[DFT-r2SCAN] copper replacing aluminum at a Σ9 (221)/[1-10] symmetrical tilt grain boundary in NiAl with the CsCl structure, 1.35 solute atoms per nm² (remark: not checked against measurements; a lower structure may exist): segregation energy from the same sort of site in bulk NiAl (negative if bound) (most stable site) = -0.12 eV